We ran PBEsol+D3(BJ) on the point defect I(Te) in trigonal ordered CdSe0.5Te0.5 [P3m1, trigonal] (1/9 substitution) (remark: doubtful: it includes the strain energy of another functional's geometry) and found that its substitution energy is 0.0 eV.
We ran r2SCAN+SOC on the (110) face of orthorhombic HfTa3Si2 [Fmm2, orthorhombic] (6.6 Å thick layer) and found that its work function φ is 3.9 eV.